1. SiH4 adsorbed on Rh(211) precovered with 1.7 acac per nm², 1.78 nm² cell, acac: acetylacetonate: rev-vdW-DF2 (remark: an adsorbed state may be short-lived; only a state on top of the layer, and a chemisorbed one may have been missed; it may split as it lands) d_max(Si-H) within the adsorbate 1.50 Å
2. Si3H8 adsorbed on Si-terminated PtSi(011) (axes b < a < c) precovered with 5.1 F per nm², 1.58 nm² cell: rev-vdW-DF2 (remark: it may split as it lands) d_max(Si-H) within the adsorbate 1.55 Å, Si–Si bond distance in the adsorbate 2.35 Å